La2Sn2Te (space group R-3m); DFT-HSE06; energy of formation: -1.1 eV/atom
HgZn2S2Se (space group Imm2); DFT-PBEsol; energy of formation: -0.6 eV/atom
calcium zinc cadmium silicide (Ca4ZnCd3Si4) (space group #44); PET-MAD-S 1.6 (machine-learned potential); energy of formation: -0.4 eV/atom
nickel aluminum carbide (Ni8Al3C) (space group #89); AM05 (remark: doubtful: it includes the strain energy of another functional's geometry); energy of formation: 0.0 eV/atom
TiNbSi4 (space group F222); DFT-r2SCAN; energy of formation: -0.5 eV/atom
Ti-Ta-Mo compound TiTa2Mo5 (space group #139); r2SCAN+SOC; energy of formation: -0.1 eV/atom
sodium hafnium iodide (Na2HfI6) (space group #148); DFT-r2SCAN (remark: doubtful: it includes the strain energy of another functional's geometry); energy of formation: -1.4 eV/atom
Ta4CN (space group #12); DFT-HSE06 (remark: doubtful: it includes the strain energy of another functional's geometry); energy of formation: -0.9 eV/atom
SnCd2Se2S2 (space group #42); DFT-PBEsol; energy of formation: -0.5 eV/atom
V4Au2CN (space group P-3m1); DFT-PBEsol; energy of formation: -0.6 eV/atom
AlInBeSe3S (space group #1); r2SCAN+rVV10; energy of formation: -0.9 eV/atom
sodium lithium antimonide (Na2LiSb) (space group #194); DFT-HSE06; energy of formation: -0.6 eV/atom
Ba2MgCdPt4In2 (space group C222); DFT (LDA); energy of formation: -0.7 eV/atom
CsRb2TeF (space group P4/mmm); PBEsol+D3; energy of formation: -1.9 eV/atom
Sr-Mg compound SrMg4 (space group #87); WC (remark: doubtful: it includes the strain energy of another functional's geometry); energy of formation: 0.0 eV/atom
BaCaGa (space group P4/nmm); DFT-PBEsol; energy of formation: -0.3 eV/atom
zirconium hafnium niobium nitride (ZrHf2NbN4) (space group #123); DFT-r2SCAN; energy of formation: -1.7 eV/atom
strontium magnesium arsenide (SrMg5As4) (space group #164); PET-OMAD-S (machine-learned potential); energy of formation: -0.8 eV/atom
Ti2WSi6 (space group C222); DFT-HSE06 (remark: doubtful: it includes the strain energy of another functional's geometry); energy of formation: -0.5 eV/atom
indium aluminum phosphide (In4AlP5) (space group #44); DFT-HSE06 (remark: doubtful: it includes the strain energy of another functional's geometry); energy of formation: -0.4 eV/atom
hafnium tantalum boride (HfTaB4) (space group #71); DFT-PBEsol; energy of formation: -0.9 eV/atom
Si7Ge (space group P-43m); RPA@r2SCAN; energy of formation: 0.0 eV/atom
Rb3SeO4F (space group #215); DFT-PBEsol; energy of formation: -1.7 eV/atom
Y3TiRu4 (space group P4/mmm); PET-OMat-S (machine-learned potential); energy of formation: -0.3 eV/atom
TiTa2C3 (space group Immm); MS2 (remark: doubtful: it includes the strain energy of another functional's geometry); energy of formation: -0.7 eV/atom
indium gallium arsenide (InGa3As4) (space group #25); DFT-r2SCAN; energy of formation: -0.4 eV/atom
HfZrAg2 (space group P4mm); vdW-DF3-opt2; energy of formation: -0.2 eV/atom
copper tungsten bromide (Cu2WBr6) (space group #148); DFT (LDA) (remark: doubtful: it includes the strain energy of another functional's geometry); energy of formation: -0.5 eV/atom
YAgSSe (space group R-3m); N12; energy of formation: -1.1 eV/atom
Bi2Se2ICl (space group #8); rev-vdW-DF2 (remark: doubtful: it includes the strain energy of another functional's geometry); energy of formation: -0.6 eV/atom
full-Heusler AuBa2Sb; RPA@r2SCAN; energy of formation: -1.1 eV/atom
Ca-Fe-Zn-Al compound CaFe3ZnAl (space group #10); DFT-r2SCAN; energy of formation: 0.0 eV/atom